Calculated properties

TM gives Ta$_4$ZrRh in P4/mmm an enthalpy of formation of -0.09 eV atom⁻¹.

GGA-PBEsol gives La3CaAu in Pm-3m (on the lattice of Sr3CaAu) a density of states within about 0.2 eV of the Fermi energy of 2.759 states/eV per atom.

HSE gives BAlPSb in R3m a conduction-band effective mass of 0.31 m_0.

r²SCAN gives RbY2InS4 in P-6m2 (+2% biaxial strain in the (11-20) plane) a strain-induced change in total energy of 6.032 meV per atom and an average in-plane stress (tensile positive) of 1.781 GPa.

r²SCAN gives K4ZnSb2 in R-3m (-2% biaxial strain in the (10-10) plane) a lowest zone-center optical phonon frequency (negative if imaginary) of 22.03 cm^-1, a direction-averaged optical dielectric constant of 4.700 and a direction-averaged n(0) of 2.168.

HSE gives Au3AsTe4 in I-42m (+2.25% biaxial strain in the (001) plane, other dimensions held) a calculated bandgap of 0.00 eV.

rMS-RPBEl gives VMo$_2$CrO$_6$ in R3 (pressure: 8 GPa) an atomic volume of 9.7 Å³/atom.

GGA-PBEsol predicts that AuAl in Pnma has an atomic volume of 17.0 Å³/atom.

r²SCAN gives L12 NbIr$_3$ ([111] axis strained by +3%, remaining dimensions unchanged) an average nearest-neighbour interatomic distance of 2.757 angstrom, a shortest Nb nearest-neighbour distance of 2.757 angstrom and a largest Nb–ligand distance in the first coordination shell of 2.813 angstrom.

r²SCAN+D4 predicts that InGaZnO$_4$ (IGZO) in R3m (+2% isotropic strain within the (0001) plane) has a strain-induced change in total energy of 8.030 meV per atom and an average in-plane stress (tensile positive) of 5.429 GPa.

r²SCAN+D4 predicts that CsRbTl$_2$Hg$_2$S$_4$ in P2 (+1% isotropic strain within the (001) plane) has a strain-induced change in total energy of 0.366 meV per atom and an average in-plane stress (tensile positive) of 0.171 GPa.

MS1 predicts that Nb$_3$CrC$_4$ in Pm$\bar{3}$m (under biaxial strain of +2% in the (001) plane, other dimensions fixed) has a density of states within about 0.2 eV of the Fermi energy of 0.292 states/eV per atom, a spin polarization near E$_F$ of -7.50 %, a highest spin moment of any atom of 2.446 μ_B, a strain-induced change in total energy of 18.93 meV per atom and an average in-plane stress (tensile positive) of 13.58 GPa.

r²SCAN+D4 gives In$_3$Al$_2$As$_5$ in I$\bar{4}$m2 an enthalpy of formation of -0.45 eV atom⁻¹.

r²SCAN+SOC gives HgZnSe2 in Cm an atomic volume of 25.7 Å³/atom.

HSE predicts that delafossite CuInO2 in R-3m (+1.2% shear strain between [11-20] and [1-100]) has a calculated bandgap of 1.70 eV.

vdW-DF-C09 gives Cd4SSe3 in Pmn21 an enthalpy of formation of -0.58 eV atom⁻¹.